Calculated properties

Task: estimate the DD-PBE0 on HSE06 geometries result for Ba on Hf's site next to F on O's site in monoclinic HfO2 (P21/c) (charge 0, spin 1/2, on the O site with 3 Hf at a mean 2.08 Å, about C1 symmetry, nucleus: Hf with 7 O at 2.00 to 2.76 Å, 2.76 Å from the atom with the most spin) (remark: this charge is never the stable one).
Answer: integrated spin magnetization in the atom's Voronoi volume -0.010 electrons

Q: What does r2SCAN on HSE06 geometries give for a Se-for-C substitution (SeC) in 4H-silicon carbide (4H polytype, charge +1, spin 1/2, on the hexagonal site of C, about Cs symmetry, nucleus: C with 4 Si at 1.84 to 1.89 Å, 1.84 Å from the atom with the most spin)?
A: The integrated spin magnetization in the atom's Voronoi volume is 0.029 electrons.

Task: estimate the DD-PBE0 on HSE06 geometries result for a Hf-for-Ga substitution (HfGa) in zincblende gallium(III) phosphide (charge 0, spin 1/2, about D2 symmetry, nucleus: P with 3 Ga at 2.35 to 2.36 Å and 1 Hf at 2.49 Å, 2.49 Å from the atom with the most spin, mean of 4 alike).
Answer: integrated spin magnetization in the atom's Voronoi volume 0.035 electrons

Task: estimate the r2SCAN on HSE06 geometries result for H at an interstitial site complexed with a W-for-Hf substitution (H_i–W_Hf) in ordered Hf0.5Zr0.5O2 (No. 7) (polar orthorhombic phase, Hf and Zr in alternate (001) planes, charge -2, spin 1/2, about C1 symmetry, nucleus: Zr with 7 O at 2.05 to 2.22 Å, 3.44 Å from the atom with the most spin).
Answer: integrated spin magnetization in the atom's Voronoi volume 0.005 electrons